DFT results

- near-interface V_N in a SiO<sub>2</sub>/Si<sub>3</sub>N<sub>4</sub> stack, 4.6 Å from interface 1 in a-Si<sub>3</sub>N<sub>4</sub>, coordinated by 3 Si: HSE06 hybrid DFT (remark: one site in one model) net spin polarization N↑ − N↓ in charge state +2 1 Bohr magnetons, shortest Si-Si distance across the vacancy in charge state +2 2.91 Å, maximum on-site spin moment from Hirshfeld partitioning, on Si, charge state +2 0.33 Bohr magnetons
- one Co atom on defect-free freestanding single-layer 1T-PtS<sub>2</sub>, at the site of strongest binding: r2SCAN+rVV10 net spin magnetization 3 Bohr magnetons
- near-interface C dangling bond backed by three Si, SiO<sub>2</sub> on the polar faces of 4H-SiC, model 4, 1.0 Å into the 4H-SiC from its (000-1) carbon-face interface with SiO<sub>2</sub> (interface 2): HSE06 hybrid DFT (remark: one site in one model) net spin polarization N↑ − N↓ in charge state 0 1 Bohr magnetons, shortest interatomic distance from the C atom to a bonded neighbour, Si, charge state 0 1.834 Å, Q(C) from IAO analysis, charge state 0 -0.84 e, maximum on-site spin moment from Hirshfeld partitioning, on C, charge state 0 0.59 Bohr magnetons
- Si dangling bond (backed by two Ge and one O) with added H near the interface of HfO2/SiO2 on Si0.75Ge0.25(001) strained to Si, 0.4 Å deep in Si<sub>0.75</sub>Ge<sub>0.25</sub> from interface 4, the bottom (001) face of Si<sub>0.75</sub>Ge<sub>0.25</sub> in contact with SiO<sub>2</sub>: HSE06 hybrid DFT (remark: one site in one model) net spin polarization N↑ − N↓ in charge state 0 0.00 Bohr magnetons